Computed values

DFT (LDA) run on monoclinic Hf3NbS8 [P2/m, #10], +1.5% strain applied along the [010] axis (remark: doubtful) finished: density of states within about 0.4 eV of the Fermi level = 0.263 states/eV per atom
PBE+D3(BJ) run on orthorhombic NbW2MoSe8 [Pmm2, #25], -3.6% [001] uniaxial strain, lateral dimensions fixed (remark: doubtful: the average over energy may be far from the value at the Fermi level itself, and can even change the other way) finished: density of states within about 0.4 eV of the Fermi level = 0.282 states/eV per atom
DFT-PBE run on trigonal ordered Hf0.25Zr0.75N [P-3m1, #164] finished: density of states within about 0.4 eV of the Fermi level = 0.260 states/eV per atom
rSCAN run on trigonal Pd3Au2CuSn6 [P-3m1, #164] finished: density of states within about 0.4 eV of the Fermi level = 0.352 states/eV per atom